PBEsol run on GeSiC2 (space group R3m, #160) finished: density = 4.662 g/cm³, mean distance to the nearest neighbour = 1.905 Å, lattice constant a = 3.155 Å, lattice constant c = 15.46 Å, mean distance from the Ge site to its 4 nearest neighbours = 1.958 Å